Relaxed structures from a DFT study of Ru substituting for Al at the Σ3 (112)[1-10] symmetric tilt grain boundary in L12 Al3Sc

They can include metastable forms and reference structures, such as a clean host or a free molecule. Learned potentials proposed many of the starting structures, and made any amorphous part.

A slab (Al179RuSc60, net moment 0.9 μB), relaxed in r2SCAN with the first 40 atoms held:
240
Lattice="11.5587 7.0782 0 -11.5587 7.0782 0 0 0 37.88" pbc="T T F"
Sc -2.837 4.815 17.928
Sc 2.929 4.818 17.918
Sc -2.837 11.892 17.928
Sc 2.929 11.896 17.918
Al -5.735 4.847 17.97
Al 0.047 4.75 18.023
Al 5.824 4.847 17.97
Al 0.047 11.828 18.023
Al -9.948 7.14 18.99
Al -1.516 7.138 18.99
Al 1.611 7.14 18.99
Al 10.043 7.139 18.99
Al -7.164 7.185 18.992
Al -4.304 7.18 18.992
Al 4.395 7.185 18.992
Al 7.255 7.18 18.992
Sc 0.047 2.251 20.009
Sc 0.047 9.329 20.009
Al -7.126 4.617 20.231
Al -4.346 4.615 20.234
Al 4.433 4.617 20.231
Al 7.213 4.615 20.234
Al -1.445 4.704 20.295
Al 1.534 4.707 20.292
Al -1.445 11.782 20.295
Al 1.534 11.785 20.292
Sc -2.911 2.212 20.728
Sc 2.998 2.212 20.741
Al -5.736 9.197 20.747
Al 5.823 9.198 20.747
Sc -2.911 9.29 20.728
Sc 2.998 9.29 20.741
Al -7.139 6.947 21.748
Al 4.42 6.946 21.748
Al -10.132 7.026 21.709
Al -1.352 7.026 21.714
Al 1.427 7.026 21.709
Al 10.207 7.026 21.714
Al -4.331 6.947 21.751
Al 7.228 6.947 21.751
Al 9.006 7.133 6.489
Al -2.563 7.223 6.494
Al 0.113 0.64 6.59
Al -5.377 7.104 6.647
Al 6.051 7.135 6.699
Al 1.728 2.595 7.101
Ru -0.121 7.648 7.093
Al 1.587 9.457 7.137
Al -1.582 9.623 7.119
Al -1.628 2.544 7.184
Al -7.103 9.397 7.21
Al 4.387 9.371 7.211
Al 7.303 9.45 7.264
Al -4.259 9.467 7.278
Sc -0.036 5.104 7.368
Sc -0.04 12.06 7.501
Al -5.782 4.744 7.962
Sc 3.04 4.84 8.009
Al 5.82 4.754 7.992
Sc 2.978 11.808 8.009
Sc -2.988 4.838 8.087
Sc -2.952 11.9 8.108
Al -9.99 7.193 8.771
Al 1.562 7.201 8.843
Al -7.15 7.168 8.871
Al 4.411 7.197 8.949
Al 10.155 7.221 8.921
Al -4.245 7.23 9.048
Al -1.47 7.191 9.028
Al 7.338 7.229 9.031
Sc 0.08 2.502 9.669
Al 2.963 2.451 9.67
Sc 0.05 9.548 9.703
Al 2.947 9.521 9.745
Al -2.834 2.474 9.766
Sc -5.729 9.548 9.838
Sc 5.839 9.545 9.824
Al -2.853 9.56 9.803
Al -1.371 4.848 10.512
Al 1.468 4.87 10.468
Al -1.353 11.946 10.502
Al 1.457 11.94 10.463
Al -7.2 4.83 10.555
Al -4.298 4.833 10.603
Al 4.378 4.836 10.568
Al 7.275 4.841 10.613
Al 0.067 0.138 11.375
Sc -8.621 7.204 11.407
Al -5.743 7.192 11.44
Al 0.056 7.207 11.432
Sc 2.928 7.196 11.423
Al 5.823 7.192 11.445
Sc -2.839 7.195 11.489
Sc 8.729 7.197 11.472
Al -1.373 2.482 12.248
Al 1.488 2.487 12.225
Al -7.182 9.548 12.284
Al 4.375 9.544 12.29
Al 7.276 9.547 12.301
Al -4.282 9.555 12.309
Al -1.385 9.572 12.272
Al 1.489 9.572 12.252
Sc -5.741 4.836 13.084
Al -2.829 4.818 13.085
Sc 0.052 4.84 13.069
Al 2.923 4.832 13.063
Sc 5.825 4.841 13.092
Al -2.827 11.909 13.094
Sc 0.053 11.935 13.057
Al 2.922 11.913 13.062
Al -10.069 7.216 13.924
Al -7.195 7.212 13.931
Al -1.385 7.211 13.948
Al 1.489 7.215 13.932
Al 4.367 7.211 13.932
Al 7.283 7.212 13.949
Al 10.175 7.215 13.941
Al -4.283 7.212 13.952
Sc -2.841 2.478 14.842
Al 0.049 2.476 14.797
Sc 2.936 2.482 14.825
Al -5.736 9.571 14.819
Al 0.049 9.563 14.805
Sc 2.938 9.563 14.839
Al 5.825 9.572 14.819
Sc -2.844 9.557 14.853
Al -7.186 4.87 15.546
Al 4.374 4.866 15.547
Al 1.479 11.934 15.549
Al -1.384 4.844 15.558
Al 1.478 4.848 15.551
Al -4.285 4.863 15.556
Al 7.277 4.867 15.557
Al -1.383 11.93 15.556
Sc -5.736 7.218 16.413
Sc 5.823 7.219 16.413
Sc 0.047 0.117 16.474
Al -8.611 7.218 16.451
Al -2.859 7.215 16.469
Sc 0.047 7.194 16.472
Al 2.948 7.219 16.459
Al 8.702 7.216 16.464
Al 1.545 2.396 17.449
Al -1.45 2.396 17.454
Al -1.448 9.473 17.457
Al 1.542 9.475 17.452
Al -7.156 9.506 17.555
Al -4.31 9.503 17.57
Al 4.403 9.507 17.559
Al 7.249 9.504 17.571
Al -2.857 4.576 22.625
Al 2.944 4.574 22.624
Al -2.857 11.654 22.625
Al 2.944 11.652 22.624
Sc -5.739 4.564 22.656
Sc 0.046 4.615 22.652
Sc 5.819 4.563 22.656
Sc 0.046 11.694 22.652
Al -1.382 2.222 23.289
Al 1.466 2.22 23.291
Al -4.29 9.28 23.35
Al -1.382 9.3 23.289
Al 1.465 9.298 23.291
Al 7.269 9.28 23.35
Al -7.175 9.281 23.356
Al 4.383 9.28 23.355
Sc -8.63 6.974 24.237
Al -5.73 6.965 24.233
Al 0.036 6.984 24.223
Sc 2.929 6.974 24.237
Al 5.829 6.965 24.233
Al 0.036 14.063 24.223
Sc -2.843 6.971 24.262
Sc 8.716 6.971 24.262
Al -7.177 4.61 25.11
Al -4.293 4.61 25.101
Al -1.399 4.611 25.089
Al 1.488 4.612 25.101
Al 4.381 4.61 25.11
Al 7.265 4.61 25.101
Al -1.399 11.689 25.089
Al 1.488 11.69 25.1
Al -2.841 2.234 25.895
Sc 0.035 2.249 25.861
Al 2.933 2.243 25.914
Sc -5.723 9.32 25.879
Al -2.841 9.313 25.895
Sc 0.035 9.328 25.861
Al 2.933 9.321 25.914
Sc 5.836 9.32 25.879
Al -10.11 6.968 26.729
Al -7.14 6.963 26.732
Al 1.448 6.968 26.728
Al 4.419 6.963 26.731
Al -4.29 6.959 26.797
Al -1.398 6.962 26.791
Al 7.269 6.959 26.797
Al 10.16 6.962 26.791
Sc -2.844 4.563 27.541
Sc -2.843 11.641 27.541
Al -5.717 4.586 27.65
Al 0.028 4.587 27.639
Sc 2.933 4.627 27.608
Al 5.842 4.586 27.649
Al 0.029 11.665 27.64
Sc 2.933 11.705 27.608
Al 1.449 2.273 28.44
Al -1.379 9.305 28.45
Al -7.139 9.352 28.442
Al 1.449 9.351 28.44
Al 4.42 9.352 28.442
Al -1.379 2.226 28.45
Al -4.306 9.302 28.455
Al 7.253 9.302 28.455
Al -8.625 7.113 28.992
Al 2.934 7.113 28.991
Al -2.843 6.848 29.329
Al 8.715 6.848 29.33
Sc -5.774 6.953 29.367
Sc 0.089 6.952 29.363
Sc 5.785 6.953 29.366
Sc 0.089 14.03 29.364
Al -7.058 4.491 30.185
Al -4.261 4.541 30.177
Al -1.426 4.542 30.18
Al 1.365 4.492 30.177
Al 4.502 4.49 30.185
Al 7.298 4.541 30.177
Al -1.425 11.62 30.18
Al 1.366 11.57 30.178
Sc -2.841 2.107 30.911
Sc 2.938 2.116 30.923
Al 0.013 2.339 30.922
Sc -2.84 9.185 30.911
Sc 2.938 9.193 30.923
Al -5.7 9.417 30.929
Al 0.013 9.417 30.922
Al 5.858 9.417 30.928
Al -8.633 6.219 31.404
Al 2.928 6.218 31.403

A slab (Al179RuSc60, net moment 0.8 μB), relaxed in r2SCAN with the first 40 atoms held:
240
Lattice="11.5587 7.0782 0 -11.5587 7.0782 0 0 0 37.88" pbc="T T F"
Sc -2.837 4.815 17.928
Sc 2.929 4.818 17.918
Sc -2.837 11.892 17.928
Sc 2.929 11.896 17.918
Al -5.735 4.847 17.97
Al 0.047 4.75 18.023
Al 5.824 4.847 17.97
Al 0.047 11.828 18.023
Al -9.948 7.14 18.99
Al -1.516 7.138 18.99
Al 1.611 7.14 18.99
Al 10.043 7.139 18.99
Al -7.164 7.185 18.992
Al -4.304 7.18 18.992
Al 4.395 7.185 18.992
Al 7.255 7.18 18.992
Sc 0.047 2.251 20.009
Sc 0.047 9.329 20.009
Al -7.126 4.617 20.231
Al -4.346 4.615 20.234
Al 4.433 4.617 20.231
Al 7.213 4.615 20.234
Al -1.445 4.704 20.295
Al 1.534 4.707 20.292
Al -1.445 11.782 20.295
Al 1.534 11.785 20.292
Sc -2.911 2.212 20.728
Sc 2.998 2.212 20.741
Al -5.736 9.197 20.747
Al 5.823 9.198 20.747
Sc -2.911 9.29 20.728
Sc 2.998 9.29 20.741
Al -7.139 6.947 21.748
Al 4.42 6.946 21.748
Al -10.132 7.026 21.709
Al -1.352 7.026 21.714
Al 1.427 7.026 21.709
Al 10.207 7.026 21.714
Al -4.331 6.947 21.751
Al 7.228 6.947 21.751
Al -2.559 7.114 6.482
Al 8.999 7.114 6.482
Al 0.108 0.629 6.585
Al 0.108 7.708 6.585
Al -5.493 7.107 6.699
Al 6.066 7.107 6.699
Al 1.718 2.565 7.125
Al 1.718 9.643 7.124
Al -1.658 2.514 7.182
Al -7.132 9.4 7.236
Al 4.427 9.4 7.236
Al -1.658 9.592 7.182
Al -4.277 9.435 7.282
Al 7.281 9.435 7.282
Sc -0.049 4.976 7.474
Sc -0.049 12.054 7.475
Al -5.761 4.739 7.983
Al 5.798 4.739 7.983
Sc 3.022 4.819 8.02
Sc 3.021 11.898 8.019
Sc -2.984 4.816 8.106
Sc -2.985 11.895 8.106
Al -10.012 7.202 8.794
Al 1.546 7.202 8.794
Al -7.165 7.205 8.936
Al -1.417 7.204 8.917
Al 4.394 7.205 8.935
Al 10.142 7.204 8.917
Al -4.237 7.225 9.044
Al 7.322 7.225 9.044
Sc 0.057 2.498 9.682
Al 2.95 2.456 9.707
Al 2.95 9.534 9.706
Sc 0.057 9.576 9.682
Al -2.844 2.46 9.78
Sc -5.725 9.546 9.846
Al -2.844 9.538 9.78
Sc 5.834 9.546 9.846
Al -1.358 4.87 10.49
Al 1.458 4.877 10.46
Al -1.358 11.948 10.49
Al 1.458 11.955 10.46
Al -7.194 4.842 10.57
Al -4.292 4.839 10.613
Al 4.364 4.842 10.57
Al 7.267 4.84 10.614
Al 0.062 0.14 11.379
Sc -8.629 7.207 11.429
Al 0.062 7.218 11.379
Sc 2.93 7.207 11.429
Al -5.74 7.195 11.454
Sc -2.832 7.193 11.476
Al 5.819 7.195 11.454
Sc 8.727 7.193 11.477
Al 1.485 2.497 12.232
Al 1.485 9.575 12.232
Al -1.378 2.487 12.253
Al -7.184 9.548 12.297
Al -4.282 9.548 12.312
Al 4.375 9.548 12.297
Al 7.276 9.548 12.312
Al -1.378 9.566 12.253
Sc -5.737 4.84 13.09
Al -2.827 4.826 13.088
Al 2.92 4.835 13.066
Sc 5.822 4.84 13.09
Sc 0.05 4.855 13.052
Al -2.827 11.904 13.088
Sc 0.05 11.933 13.052
Al 2.92 11.913 13.066
Al -10.071 7.218 13.93
Al -7.194 7.213 13.937
Al -1.385 7.216 13.943
Al 1.487 7.218 13.93
Al 4.364 7.213 13.937
Al 10.174 7.216 13.943
Al -4.278 7.213 13.951
Al 7.28 7.213 13.951
Sc -2.842 2.479 14.847
Al 0.047 2.481 14.799
Sc 2.936 2.484 14.834
Al -5.735 9.572 14.82
Sc -2.842 9.557 14.847
Al 0.047 9.559 14.798
Sc 2.936 9.562 14.834
Al 5.824 9.572 14.82
Al -7.186 4.87 15.548
Al 1.477 4.853 15.547
Al 4.373 4.87 15.548
Al 1.477 11.931 15.547
Al -1.383 4.849 15.555
Al -4.281 4.866 15.556
Al 7.277 4.866 15.556
Al -1.384 11.928 15.555
Sc -5.735 7.219 16.415
Sc 5.824 7.219 16.416
Sc 0.046 0.117 16.476
Al -8.611 7.219 16.455
Al -2.857 7.215 16.464
Sc 0.047 7.196 16.476
Al 2.948 7.219 16.455
Al 8.701 7.215 16.465
Al -1.449 2.395 17.455
Al 1.544 2.396 17.451
Al -1.449 9.473 17.456
Al 1.544 9.474 17.451
Al -7.156 9.506 17.56
Al -4.309 9.503 17.573
Al 4.403 9.507 17.561
Al 7.25 9.504 17.574
Al -2.858 4.575 22.626
Al 2.942 4.574 22.62
Al -2.855 11.656 22.62
Al 2.944 11.654 22.626
Sc -5.739 4.567 22.663
Sc 0.044 4.614 22.653
Sc 5.82 4.563 22.654
Sc 0.05 11.693 22.654
Al -1.382 2.221 23.292
Al 1.466 2.217 23.293
Al -7.178 9.277 23.348
Al -4.289 9.275 23.34
Al -1.381 9.299 23.29
Al 1.464 9.298 23.293
Al 4.384 9.285 23.356
Al 7.268 9.282 23.352
Sc -8.629 6.974 24.249
Al -5.731 6.961 24.241
Al 0.036 6.983 24.226
Sc 2.927 6.977 24.234
Al 5.828 6.972 24.226
Al 0.037 14.062 24.227
Sc -2.844 6.968 24.268
Sc 8.715 6.972 24.263
Al -7.176 4.613 25.124
Al -4.295 4.611 25.111
Al -1.402 4.607 25.092
Al 1.486 4.613 25.098
Al 4.376 4.62 25.095
Al 7.268 4.619 25.082
Al -1.396 11.688 25.086
Al 1.492 11.687 25.107
Sc -5.722 9.33 25.837
Al -2.841 2.234 25.903
Sc 0.04 2.246 25.867
Al 2.937 2.24 25.919
Al -2.847 9.309 25.896
Sc 0.028 9.325 25.866
Al 2.929 9.322 25.923
Sc 5.835 9.329 25.884
Al -10.113 6.963 26.741
Al 1.446 6.97 26.725
Al 4.415 6.974 26.722
Al -7.13 6.977 26.759
Al -4.295 6.967 26.82
Al -1.399 6.958 26.799
Al 7.267 6.966 26.789
Al 10.161 6.96 26.794
Sc -2.852 11.648 27.517
Sc -2.831 4.553 27.551
Al 0.042 4.577 27.644
Sc 2.939 4.635 27.587
Al 5.83 4.601 27.616
Al 0.014 11.655 27.648
Sc 2.921 11.696 27.627
Al -5.715 4.608 27.68
Al -4.314 9.297 28.416
Al 1.419 9.343 28.449
Al -7.127 9.351 28.428
Al -1.362 2.218 28.458
Al 1.481 2.266 28.459
Al -1.425 9.286 28.471
Al 7.25 9.307 28.465
Al 4.416 9.355 28.453
Al -8.635 7.1 29.001
Al 2.932 7.114 28.982
Al -2.826 6.831 29.337
Al 8.7 6.833 29.326
Sc 5.777 6.952 29.348
Sc 0.101 6.931 29.364
Sc 0.075 14.014 29.368
Sc -5.772 7 29.476
Al -7.054 4.471 30.206
Al -4.253 4.52 30.2
Al -1.394 4.521 30.185
Al 1.411 4.466 30.172
Al 4.528 4.459 30.178
Al 7.252 4.508 30.152
Al 1.303 11.539 30.197
Al -1.471 11.584 30.153
Ru -5.689 9.458 30.485
Sc -2.822 2.089 30.911
Al 0.057 2.308 30.926
Sc 2.907 9.182 30.924
Al -0.053 9.373 30.927
Al 5.857 9.391 30.934
Sc 3.039 2.071 30.972
Sc -3 9.158 30.961
Al -8.666 6.17 31.41
Al 2.938 6.217 31.384
